First-principles data

Ti₃ZnAlIn (I4/mmm, #139) | PBEsol+DMFT | maximum long-time d-shell magnetic moment in the paramagnetic phase 0.434 μ_B | largest instantaneous d-electron local moment 1.733 μ_B | QP mass enhancement 1.444
FeB-type TiSi (Pnma), +1% biaxial strain in the (001) plane, other dimensions held | PBEsol+DMFT | maximum long-time d-shell magnetic moment in the paramagnetic phase 0.063 μ_B | largest instantaneous d-electron local moment 1.639 μ_B | QP mass enhancement 1.140